{"formula": "Sn2SeTe", "sg": "Pmn21, no. 31", "case": "+0.8% uniaxial strain along [100]", "xc": "TASK", "electron effective mass [m_e]": 0.23}
{"formula": "monoclinic In2Ge2O7", "xc": "r2SCAN-L", "electron effective mass [m_e]": 0.25}
{"formula": "ZnAl4As4S", "sg": "R3m, no. 160", "case": "-1.2% biaxial strain in the (0001) plane", "xc": "TASK", "electron effective mass [m_e]": 0.33}
{"formula": "BaAg2SiO3Se", "sg": "Cmm2", "case": "-1% biaxial strain in the (100) plane", "xc": "DFT-PBEsol", "electron effective mass [m_e]": 0.31}
{"formula": "LiSn2Cl5", "sg": "P1, no. 1", "case": "+2% biaxial strain in the (001) plane", "xc": "DFT-PBEsol", "electron effective mass [m_e]": 0.78}
{"formula": "C7H5NO5", "sg": "P-1, no. 2", "case": "+0.75% biaxial strain in the (001) plane", "xc": "N12", "electron effective mass [m_e]": 4.02}
{"formula": "H4CuO2Cl2", "sg": "Pmna, no. 53", "case": "at 7.5 GPa", "xc": "TASK", "remark": "doubtful", "electron effective mass [m_e]": 1.97}
{"formula": "Ga2AlB2P5", "sg": "R3m, no. 160", "case": "+2% uniaxial strain along [0001]", "xc": "DFT-PBEsol", "electron effective mass [m_e]": 0.37}
{"formula": "CsTaN2O8", "sg": "C2/m, no. 12", "xc": "DFT-r2SCAN", "remark": "doubtful", "electron effective mass [m_e]": 1.05}
{"formula": "HgS", "sg": "Pnma, no. 62", "experiment": "HgS (sphalerite, F-43m): electron mass = 0.045 m_e", "xc": "rev-vdW-DF2", "electron effective mass [m_e]": 0.32}
{"formula": "LiTiIrSn", "sg": "F-43m, no. 216", "case": "on the lattice of LiHfIrSn", "xc": "DFT-r2SCAN", "electron effective mass [m_e]": 0.94}
{"formula": "Na2SeS", "sg": "P63mc, no. 186", "xc": "GLLB-SC", "electron effective mass [m_e]": 0.49}
{"formula": "ScSiGeTaO8", "sg": "I-4m2, no. 119", "case": "+0.8% biaxial strain in the (001) plane", "xc": "r2SCAN+rVV10", "electron effective mass [m_e]": 2.15}
{"formula": "AgAlSiTe4", "sg": "I-4, no. 82", "case": "+2.4% uniaxial strain along [001], other dimensions held", "xc": "SCAN+rVV10", "electron effective mass [m_e]": 0.48}
{"formula": "Al2Si2O7", "sg": "P21/m", "xc": "mBJ", "electron effective mass [m_e]": 0.48}
{"formula": "Sr2MgH6", "sg": "P-3m1", "case": "-1% uniaxial strain along [11-20]", "xc": "vdW-DF-cx", "remark": "doubtful", "electron effective mass [m_e]": 0.40}
{"formula": "K2Li2HfTe4", "sg": "C2/m, no. 12", "xc": "SCAN", "remark": "doubtful", "electron effective mass [m_e]": 0.35}
{"formula": "BaTi2O5", "sg": "C2/m", "case": "at 12 GPa", "xc": "DFT-PBEsol", "electron effective mass [m_e]": 0.81}
{"formula": "Rb2TaSBr5", "sg": "I4mm, no. 107", "case": "on the lattice of Cs2TaSBr5", "xc": "EV93", "remark": "doubtful", "electron effective mass [m_e]": 1.76}
{"formula": "CsH", "sg": "Pm-3m, no. 221", "case": "+1% biaxial strain in the (111) plane", "xc": "vdW-DF-C09", "remark": "doubtful", "electron effective mass [m_e]": 0.36}
{"formula": "Bi2InS4I", "sg": "C2/m, no. 12", "xc": "DFT-PBEsol", "electron effective mass [m_e]": 0.35}
{"formula": "Sr2Ca2Sb2Te", "sg": "I4/mmm", "xc": "DFT-HSE06", "electron effective mass [m_e]": 0.12}
{"formula": "SrCaLa2CoTe2O12", "sg": "R3, no. 146", "xc": "r2SCAN+rVV10", "electron effective mass [m_e]": 3.61}
{"formula": "C16H10ZnN4O2", "sg": "P-1, no. 2", "xc": "N12", "remark": "doubtful", "electron effective mass [m_e]": 5.81}
{"formula": "Lu2ScAlO6", "sg": "C2/m, no. 12", "case": "+3% uniaxial strain along [010]", "xc": "DFT-PBEsol", "electron effective mass [m_e]": 0.55}
{"formula": "Ca3P2", "sg": "P63/mmc, no. 194", "xc": "DFT (LDA)", "electron effective mass [m_e]": 0.26}
{"formula": "C22H12S4", "sg": "P-1", "case": "at 2 GPa", "xc": "DFT (LDA)", "electron effective mass [m_e]": 3.15}
{"formula": "K2AgAuSe2", "sg": "C2/m, no. 12", "xc": "EV93", "remark": "doubtful: the result may have an error that comes from the set-up or the analysis", "electron effective mass [m_e]": 0.60}
{"formula": "C16H16N2S4", "sg": "P-1", "xc": "r2SCAN+D3(BJ)", "remark": "doubtful", "electron effective mass [m_e]": 3.89}
{"formula": "Cs3Rb2CuSbAs", "sg": "R3m, no. 160", "xc": "DFT-HSE06", "electron effective mass [m_e]": 0.20}
{"formula": "BaCa4Te3Se2", "sg": "Cm, no. 8", "case": "+1.2% biaxial strain in the (010) plane", "xc": "DFT-PBEsol", "remark": "doubtful", "electron effective mass [m_e]": 0.37}
{"formula": "KInAs", "sg": "C2/m, no. 12", "case": "on the lattice of RbInAs", "xc": "DFT-r2SCAN", "electron effective mass [m_e]": 0.19}